Calculated properties

At the r2SCAN level, t-ZrO$_2$:Mg (P42/nmc) with 6.25% Mg on the cation sublattice and 3.12% charge-compensating V_O on the O sublattice (clamped to the polar phase's (111) plane at +2% biaxial strain, in its own lowest orientation, one quasi-random Zr30Mg2O62 cell) (remark: not checked against measurements; the tetragonal cell is distorted, and is tetragonal only on average) shows a calculated E$_g$ (counting any defect levels) of 4.35 eV.
At the r2SCAN+rVV10 level, a 5-atom Mo nanocluster on the (101) face of α-cristobalite SiO$_2$ carrying 2.4 Me3SiO groups/nm² and 2.4 OH groups/nm² (lowest form found, unreacted with the surface) (remark: this method missed its lab check; an atom lies within the surface; may include a change of the surface itself; rests on an intact structure that is metastable against reacting with the surface) shows an E$_b$/n relative to isolated adatoms (positive = attractive) of 2.26 eV and an E$_{detach}$ (one atom to an isolated adatom) of 3.39 eV.
At the ωB97M-V//ωB97X-D3(BJ) level, the gas-phase dissociative electron attachment e⁻ + Sb(vinyl)Cl2 → SbCl2 + C2H3⁻ (remark: not checked against measurements) shows a minimum energy thermochemically required for the reaction at 0 K of 2.11 eV.
According to PBE0-D3(BJ)//ωB97X-D3(BJ), the gas-phase dissociative ionization e⁻ + GaH2(OH2) → GaH(OH2)⁺ + H + 2 e⁻ (remark: not checked against measurements) has a minimum energy thermochemically required for the reaction at 0 K of 9.06 eV.
At the rev-vdW-DF2 level, the surface reaction CH$_2$CHCO* + O* ⟶ CHCHCO* + OH* on the Rh(111) slab (remark: this method missed its lab check) shows an E$_{TS}$ − E$_{IS}$, with the reactants adsorbed separately as the initial state of 1.46 eV.
According to r2SCAN molecular dynamics, one impact of a neutral 25 eV Ar atom on chlorine-terminated silicon (100) in the 2×1 reconstruction (one Cl at each end of every dimer) (incident along the normal, aimed at a point 0.1 Å from the middle of the widest gap between the top atoms, on a line that passes 1.90 Å from Si 1.2 Å below the top and 0.15 Å from Si 2.5 Å below the top, slab at 0 K, depths below the host's highest atom, negative above it) (remark: the slab is thin for this impact; one trajectory, not a mean) has a depth of the incident particle at 556 fs of 3.19 Å.
At the HSE06 on r2SCAN geometries level, an O atom (bonded to 2 In, 1 Ga and 1 Zn; 3.51 Å from the defect) at an O vacancy holding one H (charge -1; as H on metal; the missing O was bonded to 3 In; nearest metals In at 1.8 Å, In at 2.0 Å, In at 2.5 Å, Zn at 2.6 Å and In at 3.6 Å) in a-InGaZnO (In:Ga:Zn = 3:1:1) (remark: such values missed their lab check; a learned potential made the glass; metals trap two of the electrons, and in HSE06 such forms are almost never as stable as charge +1) shows a ¹⁷O QCC (C_Q) of 2.71 MHz.
According to r2SCAN-D4/SMD//B3LYP-D4, the aqueous cleavage of the Zr-O bond of Zr(OH)3-OZr(OH)3 (a cluster model of ZrO2) by Cl⁻ (3 further explicit waters, etchant at 1 mol/L, a path on which the metal first binds the new group) (remark: this method missed its lab check; the change with temperature is unreliable; the metal has fewer neighbors than in many solids, so may react far more easily than its film; the metal may hold too few waters; ωB97M-V's barriers on metals are below measured ones; forms with a further bridge, which can be much lower, were left out) has a log₁₀(k$_{TST}$/s⁻¹) per bond (80 °C, [etchant] = 1 M) of 5.8.
At the HSE06 on r2SCAN geometries level, a Zn atom (bonded to 4 O; 3.28 Å from the defect) at an O vacancy (charge 0; the missing O was bonded to 1 In and 2 Ga; nearest metals Ga at 1.7 Å, In at 2.0 Å, Ga at 2.1 Å, Ga at 3.0 Å and Zn at 3.3 Å) in InGaZnO$_4$ (amorphous, quench rate = 270 K/ps) (remark: such values missed their lab check; a learned potential made the glass) shows a QCC C_Q for Zn-67 of 28.5 MHz.
According to RPBE ΔSCF on r2SCAN+rVV10 geometries, an O atom (bonded to C, and to Al of the surface; one of 2 alike) of intact adsorbed W(CO)6 on bare NiAl(110) surface (coverage 1.08 per nm²) (remark: its lab check passed, but had no case like this; at best metastable, as a reacted form is lower) has an E$_B$(O 1s) (E$_F$ = 0, calibrated to one experimental line) of 531.60 eV.
According to r2SCAN, an O-on-N antisite defect next to the N vacancy (ON–VN) in Si$_2$N$_2$O [Cmc2$_1$, No. 36] (in its lowest form at each charge) (remark: its two charges lie on unlike sites or axes; not checked against measurements) has a (-/2-) thermodynamic transition level above the valence band edge of 4.93 eV, a d(E$_T$ − E$_V$)/dp, -1/-2 level of 26 meV/GPa and a pressure coefficient of the depth of the (-1/-2) charge transition level below the conduction band edge of 40 meV/GPa.
According to DLPNO-CCSD(T)/CBS//B3LYP-D4 plus ωB97M-V/SMD solvation, the aqueous cleavage of the Ge-Si bond of GeH(OH)2-SiH3 (a cluster model of SiGe) by F⁻ (3 further explicit waters, etchant at 1 mol/L, associative path) (remark: this method missed its lab check) has a ΔG$_{RC}$ relative to isolated reactants (T = 25 °C) of 27.1 kJ/mol, a ΔG of TS1 for Ge-F bond formation at 25 °C with respect to the separate reactants of 51.3 kJ/mol, a free-energy difference at 25 °C (first intermediate, an adduct, minus separated reactants) of 43.1 kJ/mol, a ΔG(isolated reactants → transition state 2) for cleavage of the Ge–Si bond at 25 °C of 143.1 kJ/mol, a relative Gibbs energy ΔG of INT2 (bond cleaved, incoming group bound to the central atom, 25 °C, separated reactants as zero) of 133.3 kJ/mol and a relative Gibbs energy of the third transition state (hydrogen transfer, 25 °C, separated reactants = 0) of 138.1 kJ/mol.
At the r2SCAN+rVV10 level, the etch step CCl4(g) → CCl (on 3 W) + 3 Cl (each on 3 W) (CCl4 breaking its C-Cl bond) on W(110) at zero adsorbate coverage (1.13 nm² cell) shows a change in zero-point energy from the separated reactants to the product of -0.01 eV.
At the ωB97X-D3(BJ) level, gaseous HfCl3I⁺ (doublet, cation of: trichloroiodohafnium) shows a zero-point vibrational energy of 0.111 eV, a lowest harmonic vibrational wavenumber of 31 cm^-1 and a highest normal-mode frequency (harmonic) of 442 cm^-1.
According to r2SCAN+rVV10, the reaction MoCl5 → MoCl4* + Cl* at a full inhibitor layer of butylphosphonic acid (bound by BuPO3H2 → PC4H10O3* + ½ H2; 5.7 per nm²) on bare Ru(0001) (1.57 nm² cell) (remark: not checked against measurements; from a constrained structure, not a true saddle; the inhibitors move aside, over an unknown barrier; the reference layer relaxed to a lower form) has an apparent barrier (transition state vs. separated reactants) of 3.70 eV and a ΔE$_{TS}$, inhibited minus uninhibited surface, each at its best site of 9.52 eV.
At the ωB97M-V//ωB97X-D3(BJ) level, gaseous CoCl(NH3) (name: amminechlorocobalt) (remark: not checked against measurements; a ground state's spin is unsure) shows an EA_ad of 0.22 eV.
According to dielectric-dependent range-separated hybrid r2SCAN, an adatom of Sb on free-standing monolayer 1T-SnS2 (remark: a further charge may be stable) has a stable charge state at midgap Fermi level of 1 e, a maximum stable charge state of 2 e and a lower limit of the stable charge-state range of -1 e.
According to RPBE//r2SCAN+rVV10, the reaction SiH2Cl2(g) → SiHCl2* + H* (dissociative adsorption) at the two atoms of one dimer (bare Si and bare Si) on clean Si$_{0.5}$Ge$_{0.5}$(001)-(2×1) strained to Si (−2.0%) (2.36 nm² cell) (remark: not checked against measurements; one random arrangement of the alloy) has an adsorption energy before reaction (negative if bound) of 0.21 eV and a product energy referenced to the separated reactants of -1.52 eV.
According to rev-vdW-DF2//PBE0-D3(BJ), the gas-phase reaction Si2Cl6 → SiCl2SiCl3 + Cl (remark: not checked against measurements) has a heat of reaction, ΔH, at 298 K of 429.3 kJ/mol.
According to r2SCAN, phosphorus trapped by the aluminum vacancy in CuAl$_2$ [I4/mcm, No. 140] (P next to 2 Cu and 4 Al) has a ħω_min of the three P normal modes (frozen host) of 26 meV, a second-lowest of the three local vibrational mode energies of P (host atoms fixed) of 31 meV and a highest vibrational mode energy ħω of P (host atoms fixed) of 35 meV.
According to LAK on r2SCAN geometries, an O atom (bonded to 1 Ga and 2 Zn; 2.96 Å from the defect) at an O vacancy (charge 0; the missing O was bonded to 2 Ga and 2 Zn; nearest metals Zn at 1.7 Å, Ga at 1.8 Å, Ga at 1.8 Å, Zn at 2.6 Å and Zn at 3.1 Å) in amorphous Ga-Zn oxide (Ga:Zn = 1:1) (remark: such values missed their lab check; a learned potential made the glass) has a ¹⁷O QCC (C_Q) of 5.61 MHz.
According to r2SCAN+rVV10 + SOC, an adatom of Sn on free-standing monolayer 2H-WSe2 (remark: such values missed their lab check) has a (2+/+) thermodynamic transition level above the valence band edge of -0.70 eV, a (2+/+) thermodynamic transition level below the conduction band edge of 2.11 eV, a (+2/+1) transition level referenced to vacuum of -5.79 eV, a (+/0) thermodynamic transition level above the valence band edge of 0.26 eV, a donor ionization energy (+/0) of 1.15 eV and a (+1/0) transition level referenced to vacuum of -4.83 eV.
At the ωB97X-D3(BJ) level, gaseous WO2(NEtMe)2⁺ (doublet, cation of: bis(ethylmethylamido)dioxotungsten) shows a zero-point vibrational energy of 6.212 eV.
At the PBEsol + Boltzmann transport level, ZrIr [Cmcm, No. 63] (remark: the same calculation in r2SCAN missed its lab check) shows an a-axis electron mean free path at 295 K, ρλ/ρ$_{ph}$ of 12.0 nm, a λ$_b$ at 295 K, electron mean free path from (ρλ)_b/ρ$_{ph}$,b of 10.2 nm, a phonon-limited electron mean free path at 295 K along the c axis, calculated as ρλ divided by the phonon-limited resistivity of 13.2 nm, a λ$_e$ along a (current-weighted, T = 295 K) of 12.7 nm, a λ$_e$ along b (current-weighted, T = 295 K) of 12.0 nm and a current-weighted electron MFP along c at 295 K of 14.4 nm.
According to rev-vdW-DF2, the transition state for diffusion of N into the Ir(111) surface (the most weakly bound atom of an adsorbed layer of 5.2 N atoms/nm² (3 per cell), with the others left on the surface, between its most stable site up to 2.15 Å deep and that 2.15 to 4.3 Å deep) has a largest shift in a host atom's position caused by all nitrogen atoms in the cell of 0.32 Å and a substrate deformation energy per supercell caused by all its N atoms of 2.76 eV.
According to r2SCAN, Na replacing Hf (NaHf) in monoclinic HfO$_2$ [P2$_1$/c, No. 14] (net spin 1 μB at charge 0 and 0 μB at charge -1, in a metastable form at charge 0) (remark: the host also self-traps holes; such energies were too low in their lab check) has an E$_{abs}$ for hole photoemission to the valence band from q = 0 (vertical) of 1.52 eV.
According to HSE06 on r2SCAN+rVV10 geometries, antipolar orthorhombic (Pbca) Hf$_{0.5}$Zr$_{0.5}$O$_2$ co-doped with 6.25 cat.% La and 6.25 cat.% Ta (stress-free, one quasi-random Hf14Zr14La2Ta2O64 cell) (remark: not checked against measurements) has an energy above the polar orthorhombic phase (Pca2_1) of -9.6 meV per formula unit.
At the LDA level, a parallel bilayer of CdI2-type CaCl2 on InSe midway between AbbA BcA and AbbA CaB stacking (sites lettered from the bottom, anions in capitals, strained to a common lattice) (remark: not checked against measurements) shows a ΔE relative to the AbbA BcA configuration of 12.98 meV per unit cell, an interlayer gap Δz between the interfacial atomic planes of 3.058 Å and a potential step ΔV (upper minus lower vacuum) of 103.0 mV.
At the r2SCAN on r2SCAN+rVV10 geometries level, a surface Ni atom (bonded to 4 Si, and to In of the adsorbate; level with the adsorbate-free surface's top heavy atom) beside reacted InCl3 (split into In (on Ni) and 3 × Cl (on Si)) on clean NiSi(010) surface (indexed in Pnma with b as the shortest axis) (coverage 0.89 per nm²) (remark: the thin slab distorts; the surface is metastable, as it has a lower form; other products may be lower) shows a ground-state q$_{Bader}$(Ni) of -0.63 e and an atoms-in-molecules (AIM) charge on Ni with the core vacancy present and its charge counted of -0.22 e.
According to r2SCAN, zinc-blende BAs has a phonon band maximum for the 216-site supercell without the non-analytical correction (NAC) of 732 cm^-1.
According to ωB97M-V without VV10//ωB97X-D3(BJ), gaseous SbEt3 (name: triethylantimony) (remark: not checked against measurements) has a static isotropic electronic polarizability α$_{iso}$ of 18.0 Å^3.
At the ωB97M-V/SMD//B3LYP-D4 level, the second transition state in the aqueous cleavage of the Si-Si bond of Si(SiH3)(OH)2-SiH3 (a cluster model of silicon) by F⁻ with NH4⁺ (3 further explicit waters, etchant at 1 mol/L, its parts already together, associative path; at this point: Si-Si breaks) shows a Si–Si(leaving group) Wiberg bond index of 0.21, an IAO atomic charge at the Si centre of 1.49 e and an IAO atomic charge on the departing Si atom of -0.24 e.